Computed values

Crystal  Space group  Case  Functional  Remark  Result  lab value
HfSiO4  F-43m  (110) surface, 5.8 Å film  HSE06@PBE  -  computed E$_{gap}$ 6.3 eV  bulk HfSiO4 (amorphous): band gap = 6.0 eV
FeNi3B4  Amm2  (010) surface, 7.1 Å film  DFT-PBEsol  -  surface energy 2.8 J/m2  -
ZrNb$_{3}$ intermetallic  Cmmm  (0 1 0) surface, film thickness 9.6 Å  MACE-MPA-0 (machine-learned potential)  -  surface energy 1.7 J/m2  -
In3Ga3As5Sb  P3m1  neutral Ga vacancy (site 1 of 3), 36-atom cell  r2SCAN+D4  doubtful: the moment doesn't fit the electron count, so bands are partly filled on this k-mesh  total spin moment per cell 0.778 μ_B; highest spin moment of any atom 0.129 μ_B  -
Mg5Ge  R32  neutral Mg vacancy (next to 3 Ge and 9 Mg), 24-atom cell, Mg-rich  PBE+D2  doubtful: it includes the strain energy of another functional's geometry  formation enthalpy 0.8 eV  -
Ba2TiNbS6  P-3m1  (10-10) surface, 11.5 Å film  DFT (LDA)  -  average nearest-neighbour interatomic distance 2.538 Å; film thickness measured between the outermost atomic centers 9.794 Å; minimum nearest-neighbour distance 2.357 Å  -
hexagonal NbSi$_{2}$ (0001)  -  film thickness 6.6 Å  MACE-MPA-0 (machine-learned potential)  -  surface energy 1.9 J/m2  -
TiAl$_{2}$ intermetallic  Cmcm  neutral vacant aluminum site (next to 8 Al and 4 Ti), periodic cell with 36 atoms  DFT-PBEsol  -  electronic DOS in a window of about ±0.4 eV centered on the Fermi energy 0.742 states/eV per atom  -
WMoSi4  Cmmm  neutral Si vacancy (next to 3 Mo, 5 Si and 2 W), 36-atom cell  DFT-PBEsol  -  electronic DOS in a window of about ±0.4 eV centered on the Fermi energy 0.304 states/eV per atom  -
BiIn$_{2}$Sb  P4mm  -  r2SCAN+D3(BJ)  doubtful  electronic DOS in a window of about ±0.4 eV centered on the Fermi energy 0.244 states/eV per atom  -
wurtzite SZn (10$\bar{1}$0)  -  film thickness 9.8 Å  DFT-PBEsol  -  electron affinity (EA) 3.7 eV  SZn (phase not stated): electron affinity = 3.9 eV (300 K)
4H-Cu  P63/mmc  (0001) surface, 6.2 Å film  CHGNet 0.3.0 (machine-learned potential)  -  surface energy 0.9 J/m2  Cu (Fm-3m): mean surface energy = 1.725 J/m²
α-Si$_{2}$Sr  -  gallium substitutional on silicon, sublattice concentration 1/16  SevenNet-l3i5 (machine-learned potential)  -  substitution energy -0.2 eV  -
yttrium bromide YBr  P$\bar{3}$m1  freestanding sheet, 2 monolayers  DFT (LDA)  -  electron work function 4.7 eV  -
Ba$_{3}$O$_{14}$P$_{2}$TeZn$_{3}$  P321  germanium substitutional on phosphorus, sublattice concentration 1/4  PET-OMAD-S (machine-learned potential)  -  substitution energy 4.0 eV  -
YVO4  I41/amd  (100) surface, 10.7 Å film  DFT-PBEsol  -  electron affinity (EA) 4.5 eV  -